BCl3 on the bare GaP(110) surface, non-dissociative adsorption, θ = 0.80 nm⁻² / r²SCAN+rVV10 / minimum Cl-Ga distance between adsorbate Cl and surface Ga: 2.59 Å / minimum B-P distance between adsorbate B and surface P: 2.01 Å / largest B-Cl bond length change upon adsorption: 0.172 Å